According to DFT-r2SCAN, aluminate sodalite Sr4Al6O12S (remark: signs depend on the cell's orientation) has a r41 of 1.29 pm/V. At the DFT-r2SCAN level, BaSbAsO6 (P312) (remark: signs depend on the cell's orientation) shows a r22 of -0.56 pm/V and a r41 of 0.01 pm/V. According to DFT-r2SCAN, Ca2AsPO7 (Cm) (remark: signs depend on the cell's orientation) has a r31 of 0.92 pm/V, a r62 of 0.82 pm/V, a r21 of 0.73 pm/V, a r23 of -0.67 pm/V, a r53 of 0.41 pm/V and a r11 of 0.38 pm/V. According to DFT-r2SCAN, LaMoO4Br (Pc) (remark: signs depend on the cell's orientation) has a r42 of 2.51 pm/V, a r33 of 1.36 pm/V, a r23 of 0.78 pm/V, a r13 of -0.41 pm/V, a r62 of -0.07 pm/V and a r21 of -0.06 pm/V.